DFT results

## HoAu2 (I4/mmm)
GGA-PBEsol results
remark: doubtful
density of states within about 0.2 eV of the Fermi level: 1.454 states/eV per atom
mean Fermi velocity: 1.900 10⁵ m/s
spin polarisation near the Fermi level: -78.16 %

## IrGe (Pnma), (100) surface, 5.6 Å film
DFT-LDA results
remark: doubtful
density of states within about 0.2 eV of the Fermi level: 0.718 states/eV per atom

## Sc4AgZn(101) surface (P4/mmm), 9.4 Å thin film
WC results
density of states within about 0.2 eV of the Fermi level: 1.584 states/eV per atom

## Heusler Rh2CuSn
v2-sregTM results
density of states within about 0.2 eV of the Fermi level: 0.392 states/eV per atom
mean Fermi velocity: 5.185 10⁵ m/s

## Fe2Co3Ni2(100) surface (C2/m), 11.5 Å thin film
TM results
density of states within about 0.2 eV of the Fermi level: 0.845 states/eV per atom
spin polarisation near the Fermi level: -61.02 %
largest spin moment on one atom: 3.037 μB

## Nb5Mo4Cu (P4/mmm)
GGA-PBEsol results
density of states within about 0.2 eV of the Fermi level: 0.741 states/eV per atom
shear modulus (Hill average): 79.60 GPa
Young's modulus (Hill average): 213.0 GPa
elastic constant C11: 368.4 GPa
elastic constant C12: 156.8 GPa
elastic constant C13: 145.4 GPa

## FeRh2Ge (I4/mmm)
GGA-PBEsol results
density of states within about 0.2 eV of the Fermi level: 0.787 states/eV per atom
mean Fermi velocity: 3.002 10⁵ m/s
spin polarisation near the Fermi level: -58.00 %
shear modulus (Hill average): 74.30 GPa
Young's modulus (Hill average): 200.9 GPa
elastic constant C11: 293.0 GPa

## Ni5SnSe2 (I4/mmm)
HSEsol results
density of states within about 0.2 eV of the Fermi level: 0.426 states/eV per atom

## WCr(110) surface (Pm-3m), 8.5 Å thin film
r²SCAN results
density of states within about 0.2 eV of the Fermi level: 0.925 states/eV per atom

## Nb2Ti3C5(100) surface (C2/m), 8.9 Å thin film
r2SCAN+SOC results
density of states within about 0.2 eV of the Fermi level: 0.322 states/eV per atom

## MoFe4(110) surface (I4/m), 4.5 Å thin film
GGA-PBEsol results
density of states within about 0.2 eV of the Fermi level: 1.179 states/eV per atom
spin polarisation near the Fermi level: -40.76 %
largest spin moment on one atom: 2.558 μB

## MgRhNiIn (F-43m)
r2SCAN+rVV10 results
density of states within about 0.2 eV of the Fermi level: 0.533 states/eV per atom
mean Fermi velocity: 4.592 10⁵ m/s

## MgIrGe (P-62m)
OFR2 results
remark: doubtful
density of states within about 0.2 eV of the Fermi level: 0.340 states/eV per atom

## Y6In2N(111) surface (Fm-3m), 16.6 Å thin film
HSE results
density of states within about 0.2 eV of the Fermi level: 0.729 states/eV per atom

## CaNbBi2O8 (Cmmm), (010) surface, 10.7 Å film
mTASK results
density of states within about 0.2 eV of the Fermi level: 0.142 states/eV per atom

## HfIr8(100) surface (I4/mmm), 8.2 Å thin film
HSE results
density of states within about 0.2 eV of the Fermi level: 0.924 states/eV per atom